{"formula": "BrCl₃Cr₂", "sg": "Pm", "xc": "r²SCAN+U+rVV10", "Curie Weiss temperature [K]": -84}
{"formula": "RbPbCrF6", "sg": "P3", "xc": "r²SCAN+U", "Curie Weiss temperature [K]": -0.92}
{"formula": "NaFe3Cl9", "sg": "Cc", "xc": "r²SCAN+U+rVV10", "Curie Weiss temperature [K]": -144}
{"formula": "Cl₂Fe₂O₃Te", "sg": "P2₁/m", "xc": "r²SCAN+U+rVV10", "Curie Weiss temperature [K]": -75}
{"formula": "GeO₈RuY₂", "sg": "C2", "xc": "r²SCAN", "Curie Weiss temperature [K]": -90}
{"formula": "C5H12MnN2O9", "sg": "P-1", "xc": "r²SCAN+U+rVV10", "Curie Weiss temperature [K]": -0.76}
{"formula": "RbCu2OsCl8", "sg": "P-1", "xc": "r²SCAN", "Curie Weiss temperature [K]": 31}
{"formula": "CuFeP", "sg": "P4/nmm", "xc": "r²SCAN", "remark": "With all its spins parallel, the crystal lies 22 meV per spin above this order in r2SCAN, which is far less than in the model. So its spins don't follow the model, and none of these values can be relied on", "Curie Weiss temperature [K]": -693}
{"formula": "C₈H₉BCuF₆N₄", "sg": "P4/nbm", "xc": "r²SCAN+rVV10", "Curie Weiss temperature [K]": -13}
{"formula": "CaMgMnO4F", "sg": "C2/c", "xc": "r²SCAN+U", "Curie Weiss temperature [K]": -3.3}
{"formula": "InWO2", "sg": "C2/m", "xc": "r²SCAN", "Curie Weiss temperature [K]": -995}
{"formula": "BiGdO₄", "sg": "C2/c", "xc": "r²SCAN", "Curie Weiss temperature [K]": -4.8}
{"formula": "FeN₃Sr₃", "sg": "Cmcm", "xc": "r²SCAN", "remark": "Some of its fitted couplings may be false, so none of these values can be relied on", "Curie Weiss temperature [K]": 29}
{"formula": "tolbachite (copper(II) chloride)", "xc": "r²SCAN+U+rVV10", "Curie Weiss temperature [K]": -5.8, "experiment": "Curie-Weiss temperature -109 K (magnetic susceptibility)"}
{"formula": "Ni(H₂PO₂)₂·6H₂O", "sg": "C2/c", "xc": "r²SCAN+rVV10", "Curie Weiss temperature [K]": -0.36}
{"formula": "Ti6CoGa2", "sg": "P-62m", "xc": "r²SCAN", "remark": "With all its spins parallel, the crystal lies 16 meV per spin above this order in r2SCAN, which is far less than in the model. So its spins don't follow the model, and none of these values can be relied on", "Curie Weiss temperature [K]": 2.0}